ordered Bi₂Te₁.₅S₁.₅ (R3m, #160), hole-type charge carriers by HSE06+SOC → absolute Seebeck coefficient S(T = 300 K) at doping level N = 1e+21 cm⁻³ 44 μV/K
bismuth indium sulfide Bi₄In₂S₉ (P-3c1, #165), hole-type charge carriers by HSE06+SOC → absolute Seebeck coefficient S(T = 300 K) at doping level N = 1e+21 cm⁻³ 18 μV/K
silver palladium rhodium oxide AgPdRhO₄ (Imma, #74), hole-type charge carriers by HSE06+SOC → absolute Seebeck coefficient S(T = 300 K) at doping level N = 1e+18 cm⁻³ 690 μV/K, absolute Seebeck coefficient S(T = 300 K) at doping level N = 1e+19 cm⁻³ 492 μV/K, absolute Seebeck coefficient S(T = 300 K) at doping level N = 1e+20 cm⁻³ 296 μV/K, absolute Seebeck coefficient S(T = 300 K) at doping level N = 1e+21 cm⁻³ 120 μV/K
yttrium zinc germanide YZnGe (P6₃/mmc, #194), mobile electrons by r²SCAN+SOC (remark: The undoped crystal's own electrons and holes change the coefficient by 10 μV/K or more up to 10²¹ per cm³ at 300 K, up to 10²¹ at 600 K and up to 10²¹ at 900 K, and the second set's often at heavier doping and lower temperature too. Those values hang on the overlap, and on giving electrons and holes the same relaxation time. r2SCAN can close a real gap. HSE06 gives these bands no gap) → absolute Seebeck coefficient S(T = 300 K) at doping level N = 1e+18 cm⁻³ -8 μV/K, absolute Seebeck coefficient S(T = 300 K) at doping level N = 1e+19 cm⁻³ -8 μV/K, absolute Seebeck coefficient S(T = 300 K) at doping level N = 1e+20 cm⁻³ -8 μV/K, absolute Seebeck coefficient S(T = 300 K) at doping level N = 1e+21 cm⁻³ -6 μV/K
zinc oxide ZnO (P6₃mc, #186), hole-type charge carriers by HSE06+SOC → absolute Seebeck coefficient S(T = 300 K) at doping level N = 1e+18 cm⁻³ 647 μV/K, absolute Seebeck coefficient S(T = 300 K) at doping level N = 1e+19 cm⁻³ 449 μV/K, absolute Seebeck coefficient S(T = 300 K) at doping level N = 1e+20 cm⁻³ 256 μV/K, absolute Seebeck coefficient S(T = 300 K) at doping level N = 1e+21 cm⁻³ 95 μV/K
Cu₂CdGeSe₂S₂ (Fmm2, #42), hole-type charge carriers by HSE06+SOC → absolute Seebeck coefficient S(T = 300 K) at doping level N = 1e+18 cm⁻³ 501 μV/K, absolute Seebeck coefficient S(T = 300 K) at doping level N = 1e+19 cm⁻³ 310 μV/K, absolute Seebeck coefficient S(T = 300 K) at doping level N = 1e+20 cm⁻³ 159 μV/K, absolute Seebeck coefficient S(T = 300 K) at doping level N = 1e+21 cm⁻³ 65 μV/K
ordered Sn₀.₅Ge₀.₅Te (Pnma, #62), hole-type charge carriers by r²SCAN+SOC (remark: The undoped crystal's own electrons and holes change the coefficient by 10 μV/K or more up to 10¹⁸ per cm³ at 300 K, up to 10¹⁹ at 600 K and up to 10²⁰ at 900 K, and the second set's often at heavier doping and lower temperature too. Those values, of which some even have their sign reversed, hang on the gap, and on giving electrons and holes the same relaxation time. r2SCAN usually makes a gap too narrow. HSE06 gives these bands a gap of 0.47 eV) → absolute Seebeck coefficient S(T = 300 K) at doping level N = 1e+18 cm⁻³ 442 μV/K, absolute Seebeck coefficient S(T = 300 K) at doping level N = 1e+19 cm⁻³ 319 μV/K, absolute Seebeck coefficient S(T = 300 K) at doping level N = 1e+20 cm⁻³ 135 μV/K, absolute Seebeck coefficient S(T = 300 K) at doping level N = 1e+21 cm⁻³ 40 μV/K
SrGa12O19 (P63/mmc), holes by HSE06 → absolute Seebeck coefficient S(T = 300 K) at doping level N = 1e+18 cm⁻³ 638 μV/K, absolute Seebeck coefficient S(T = 300 K) at doping level N = 1e+19 cm⁻³ 440 μV/K, absolute Seebeck coefficient S(T = 300 K) at doping level N = 1e+20 cm⁻³ 252 μV/K, absolute Seebeck coefficient S(T = 300 K) at doping level N = 1e+21 cm⁻³ 125 μV/K
bismuth tin selenide Bi₂Sn₄Se₇ (C2/m, #12), mobile electrons by HSE06+SOC → absolute Seebeck coefficient S(T = 300 K) at doping level N = 1e+21 cm⁻³ -8 μV/K
In₂TeSe₂ (C2/m, #12), hole-type charge carriers by r²SCAN+SOC (remark: The undoped crystal's own electrons and holes change the coefficient by 10 μV/K or more up to 10¹⁸ per cm³ at 600 K and up to 10¹⁹ at 900 K, and the second set's often at heavier doping and lower temperature too. Those values, of which some even have their sign reversed, hang on the gap, and on giving electrons and holes the same relaxation time. r2SCAN usually makes a gap too narrow. HSE06 gives these bands a gap of 0.91 eV) → absolute Seebeck coefficient S(T = 300 K) at doping level N = 1e+21 cm⁻³ -3 μV/K
BaLaMgSbO₆ (F-43m, #216), mobile electrons by HSE06+SOC → absolute Seebeck coefficient S(T = 300 K) at doping level N = 1e+20 cm⁻³ -123 μV/K, absolute Seebeck coefficient S(T = 300 K) at doping level N = 1e+21 cm⁻³ -35 μV/K
barium calcium telluride BaCa₂Te₃ (P-3m1, #164), hole-type charge carriers by r²SCAN+SOC → absolute Seebeck coefficient S(T = 300 K) at doping level N = 1e+21 cm⁻³ 21 μV/K